{"compound": "As1 Sc4 Sn1 Te2", "space_group": "P2/m, monoclinic", "method": "DFT (PBEsol)", "mean density of states in a window of roughly ±0.2 eV centred on E_F [states/eV per atom]": 0.380, "VRH shear modulus G [GPa]": 41.55, "Young's modulus (Voigt–Reuss–Hill average) [GPa]": 104.6, "Voigt-Reuss-Hill Poisson ratio ν_VRH": 0.259, "longitudinal wave velocity of the polycrystalline aggregate [km/s]": 4.785, "transverse elastic wave velocity in the polycrystal [km/s]": 2.728}
{"compound": "NbW7", "space_group": "P4/mmm", "method": "LAK", "mean density of states in a window of roughly ±0.2 eV centred on E_F [states/eV per atom]": 0.312}
{"compound": "Cd1 Cl6 Rh1", "space_group": "R-3, rhombohedral", "method": "DFT (PBEsol)", "mean density of states in a window of roughly ±0.2 eV centred on E_F [states/eV per atom]": 0.721}
{"compound": "Ba1 Cu2 P2 Sn1", "space_group": "P-3m1, trigonal", "method": "DFT (PBEsol)", "mean density of states in a window of roughly ±0.2 eV centred on E_F [states/eV per atom]": 0.294}
{"compound": "Mo1 Nb1 W5", "space_group": "Fmm2, orthorhombic", "system": "+2.25% biaxial strain in the (001) plane", "method": "HSE03", "mean density of states in a window of roughly ±0.2 eV centred on E_F [states/eV per atom]": 0.362}
{"compound": "Ir1 Ni1 Zn6", "space_group": "Pmm2, orthorhombic", "method": "HSE06 hybrid DFT", "mean density of states in a window of roughly ±0.2 eV centred on E_F [states/eV per atom]": 0.242}
{"compound": "C2 Si3", "space_group": "Imma, orthorhombic", "system": "at 4.5 GPa", "method": "LAK", "remark": "doubtful", "mean density of states in a window of roughly ±0.2 eV centred on E_F [states/eV per atom]": 0.154}
{"compound": "Co6SiSb", "space_group": "P4/mmm", "system": "-2.25% uniaxial strain along [001], other dimensions held", "method": "DFT (PBEsol)", "mean density of states in a window of roughly ±0.2 eV centred on E_F [states/eV per atom]": 1.386, "spin polarization near the Fermi level [%]": -29.21, "largest on-site spin moment [μB]": 0.609, "magnetocrystalline anisotropy K per atom (K > 0 for an easy axis) [meV per atom]": 0.020, "MAE density (easy axis if positive) [MJ/m³]": 0.302, "orbital contribution to the magnetic moment of the most magnetic element [μB]": 0.012}
{"compound": "Ag2 Al4 Cu1 Ni1", "space_group": "P3m1, trigonal", "method": "HSE06 hybrid DFT", "mean density of states in a window of roughly ±0.2 eV centred on E_F [states/eV per atom]": 0.157}
{"compound": "As1 Hf6 Sb2", "space_group": "P-62m, hexagonal", "method": "optB88-vdW", "mean density of states in a window of roughly ±0.2 eV centred on E_F [states/eV per atom]": 0.839}
{"compound": "Ag1 In4 Ni2", "space_group": "R-3m, rhombohedral", "method": "vdW-DF3-opt2", "mean density of states in a window of roughly ±0.2 eV centred on E_F [states/eV per atom]": 0.475}
{"compound": "Al4 Co3 Cu1", "space_group": "P2/m, monoclinic", "system": "+3.6% uniaxial strain along [001], other dimensions held", "method": "DFT (PBEsol)", "mean density of states in a window of roughly ±0.2 eV centred on E_F [states/eV per atom]": 0.559, "total energy per atom referenced to zero strain [meV per atom]": 13.31, "σ_uniaxial (tensile > 0) [GPa]": 9.877}
{"compound": "cubic Laves phase YCo2", "space_group": "Fd-3m, cubic", "method": "HSE06 hybrid DFT", "mean density of states in a window of roughly ±0.2 eV centred on E_F [states/eV per atom]": 0.374, "spin polarization near the Fermi level [%]": -46.05, "largest on-site spin moment [μB]": 1.476}
{"compound": "Co2 Fe4 Pd1", "space_group": "I4mm, tetragonal", "system": "-0.8% biaxial strain in the (110) plane", "method": "HSE06 hybrid DFT", "mean density of states in a window of roughly ±0.2 eV centred on E_F [states/eV per atom]": 0.326, "spin polarization near the Fermi level [%]": -37.19, "largest on-site spin moment [μB]": 3.330}
{"compound": "trinickel aluminide (Ni3Al)", "space_group": "Cmmm, orthorhombic", "method": "optB88-vdW", "mean density of states in a window of roughly ±0.2 eV centred on E_F [states/eV per atom]": 0.888}
{"compound": "rocksalt tantalum carbide", "method": "AM05", "mean density of states in a window of roughly ±0.2 eV centred on E_F [states/eV per atom]": 0.304, "average electron speed at the Fermi level [10⁵ m/s]": 9.750, "VRH shear modulus G [GPa]": 237.2, "Young's modulus (Voigt–Reuss–Hill average) [GPa]": 580.6, "elastic stiffness c11 [GPa]": 792.1, "elastic stiffness c12 [GPa]": 129.3, "experimental value": "shear modulus 220 GPa (B1, 300 K), Young's modulus 560 GPa, C11 595 GPa (B1, single crystal, ultrasonics), C12 150 GPa (B1, single crystal, neutron data)"}